Calculations on monoclinic GeSi2O6 (C2/c) (lattice parameters set to SnSi2O6 values) with PBE yield an effective mass of electrons of 0.53 m_e. Calculations on WMoS2Se2 (P3m1) (+1% uniaxial strain along [11-20]) with GFN1-xTB (tight binding) yield an effective mass of electrons of 0.94 m_e. Calculations on Ag2ZnSiSe4 (P1) with PBE yield an effective mass of electrons of 0.10 m_e. Calculations on wurtzite boron monophosphide (under biaxial strain of +1% in the (0001) plane, other dimensions fixed) with r²SCAN (remark: doubtful) yield an effective mass of electrons of 0.34 m_e. In experiments on unstrained BP (zincblende, F-43m), the electron mass is 0.67 m_e (300 K). Calculations on trigonal MgZn5S3Se3 (P3m1) with r²SCAN yield an effective mass of electrons of 0.18 m_e. With PBEsol, we obtain for tetragonal Na2Li2OI2 (I4/mmm) an effective mass of electrons of 0.30 m_e. Calculations on orthorhombic ScPb2NbO6 (Pmm2) with LDA (remark: doubtful) yield an effective mass of electrons of 0.88 m_e. Calculations on alpha-quartz SiO2 (P3221) with GLLB-SC yield an effective mass of electrons of 0.54 m_e. As measured, SiO2 (amorphous) has an electron mass of 0.5 m_e (film, tunnelling effective mass, thermally grown thin oxide, Fowler-Nordheim tunnelling).